First-principles data

We ran the learned potential PET-OMATPES, at its own relaxed structure and not DFT's on monoclinic CsNiSbF6 (P21/m) and found that its volume in a learned potential, at its own relaxed structure is 18.55 Å³ per atom, its formation energy in a learned potential, at its own relaxed structures is -2.522 eV per atom and its energy above rivals in a learned potential, at its own relaxed structures is 79 meV per atom.
We ran DFT-r2SCAN on monoclinic CaZnSi2P4 (Pc) and found that its formation energy is -0.49 eV/atom.